First-principles data

As measured, PbBiO2Br (I4/mmm) has a band gap of 2.47 eV.
Task: estimate the hybrid DFT (HSE06) result for orthorhombic lead bismuth oxybromide in Cmcm.
Answer: computed minimum direct band gap 3.06 eV

Task: estimate the hybrid DFT (HSE06) result for triclinic AgAs$_{2}$NaS$_{4}$ in P1.
Answer: computed minimum direct band gap 1.86 eV

Task: estimate the hybrid DFT (HSE06) result for LiIn2AlCl6 in P-3m1, #164.
Answer: computed minimum direct band gap 4.59 eV

Q: What does hybrid DFT (HSE06) give for CsTl2LuF6 in R3?
A: The computed minimum direct band gap is 5.56 eV.